Computed values

At the r2SCAN on r2SCAN+rVV10 geometries level, a surface Mo atom (bonded to 10 Mo, and to Co of the adsorbate; 0.1 Å above the adsorbate-free surface's top heavy atom) beside intact adsorbed CoCp2 on adsorbate-free Mo(110) (surface coverage 0.89 nm⁻²) (remark: partly dissociated, with a bond stretched by over 18%) shows a Bader effective charge of molybdenum in the ground state of 0.17 e and a Bader atomic charge q(Mo) in the core-hole final state, hole charge counted of -0.29 e.